Calculated properties

Mo$_{3}$O$_{12}$Y$_{2}$ in C2/c, monoclinic by r²SCAN => elastic stiffness constant C$_{44}$ 30.0 GPa, elastic stiffness constant C$_{55}$ 33.1 GPa, elastic stiffness constant C$_{66}$ 42.7 GPa, elastic stiffness constant C$_{15}$ 0.7 GPa, elastic stiffness constant C$_{25}$ 2.3 GPa, elastic stiffness constant C$_{35}$ -9.8 GPa